DFT results

When a neutral O_i center in Hf5TaC2 (space group P3m1, no. 156) (relative to the pure elements, supercell of 32 atoms) is calculated with r²SCAN (remark: doubtful), the energy of formation is -6.23 eV. When a Nb_Mo center (site 1 of 2) in Mo2RhCo5 (space group Amm2, no. 38) (1-in-8 replacement) is calculated with GGA-PBEsol (remark: doubtful: the average over energy may be far from the value at the Fermi level itself, and can even change the other way), the average DOS within approximately ±0.4 eV of the Fermi level is 0.882 states/eV per atom and the degree of spin polarisation around E_F is -1.93 %. We ran HSE on an As_S center (site 1 of 3) in copper zinc silicon sulfide (space group Pmn2_1, no. 31) (1-in-16 replacement) and found that its calculated largest energy gap near the Fermi level is 1.479 eV, its calculated occupied-unoccupied gap is 0.692 eV, its net spin magnetization integrated over the cell is 1 μ_B and its largest single-site spin moment (m_max) is 0.228 μ_B. Measurements on undoped Cu2ZnSiS4 (orthorhombic, wurtzite-derived, Pmn21) find a band gap of 2.94 eV. When Na2CdSiSe4 (space group I-42m, no. 121) is calculated with DFT-LDA (remark: doubtful), the electron band mass is 0.18 m0. When a (101)-oriented Sc2Sb surface (space group P4/nmm, no. 129) (slab thickness = 11.0 Å) is calculated with DFT-LDA, the average DOS within approximately ±0.2 eV of the Fermi level is 1.475 states/eV per atom. We ran PET-OMat-S (machine-learned potential) on Ru4Ir4Co (space group I4/mmm, no. 139) and found that its C44 is 245.0 GPa, its ν_VRH is 0.227, its longitudinal acoustic velocity (polycrystalline average) is 5.836 km/s, its polycrystalline shear wave velocity is 3.469 km/s and its Debye temperature Θ_D from the average sound velocity is 477.0 K. When a (10-10)-oriented V4Au2CN surface (space group P-3m1, no. 164) (slab thickness = 10.1 Å) is calculated with r²SCAN, the average DOS within approximately ±0.2 eV of the Fermi level is 0.768 states/eV per atom. We ran HSE on a neutral V_Au center in AuCu3 (space group P6_3/mmc, no. 194) (Au-rich environment, 24 atoms per supercell) (remark: doubtful: it includes the strain energy of another functional's geometry) and found that its energy of formation is 1.27 eV. We ran r2SCAN+rVV10 on a Nb_Ti center in Cs2TiP2 (space group Ibam, no. 72) (1-in-6 replacement) and found that its energy of substitution is 0.98 eV. When a Mn_Mo center (site 1 of 2) in δ-molybdenum mononitride (space group P6_3mc, no. 186) (1-in-16 replacement) is calculated with r2SCAN+rVV10, the average DOS within approximately ±0.4 eV of the Fermi level is 0.381 states/eV per atom. We ran GGA-PBEsol on a neutral Si_Ru center (14-fold site) in WRu5Si4 (space group P4/mmm, no. 123) (periodic cell with 40 atoms) and found that its average DOS within approximately ±0.4 eV of the Fermi level is 0.330 states/eV per atom. We ran HSE on a Cl_Te center (site 1 of 7) in TiMo3STe7 (space group Pm, no. 6) (1-in-14 replacement) (remark: doubtful: it includes the strain energy of another functional's geometry) and found that its energy of substitution is 0.05 eV. We ran GGA-PBEsol on a neutral V_Cu center (next to 6 Co and 6 Cu) in RuCo3Cu2 (space group Amm2, no. 38) (periodic cell with 36 atoms) and found that its average DOS within approximately ±0.4 eV of the Fermi level is 1.093 states/eV per atom, its degree of spin polarisation around E_F is -23.66 %, its net spin magnetization integrated over the cell is 24.57 μ_B and its largest single-site spin moment (m_max) is 1.561 μ_B. When NaGaGeO4 (space group I-4, no. 82) is calculated with WC, the calculated largest energy gap near the Fermi level is 3.481 eV and the calculated occupied-unoccupied gap is 3.481 eV. We ran HSE on a Na_As center in luzonite Cu3AsS4 (1-in-4 replacement) and found that its average DOS within approximately ±0.4 eV of the Fermi level is 0.230 states/eV per atom. We ran PET-MAD-S 1.6+D3(BJ) (machine-learned potential) on Hf2PtSe4Te2 (space group Cm, no. 8) (remark: doubtful: the cell is unstable against strain in DFT) and found that its bulk modulus B_0 is 33 GPa.